First-principles data

When an O atom (bonded to 3 In and 1 Zn; 3.86 Å from the defect) at an O vacancy holding one H (charge +1; as H on metal; the missing O was bonded to 2 In, 1 Ga and 1 Zn; nearest metals Ga at 1.8 Å, Zn at 2.0 Å, In at 2.5 Å, In at 3.1 Å and In at 3.7 Å) in amorphous InGaZnO4 of low density (5.24 g/cm³) is calculated with LAK on r2SCAN geometries (remark: such values missed their lab check; a learned potential made the glass), the nuclear quadrupole coupling constant C_Q of ¹⁷O is 2.22 MHz.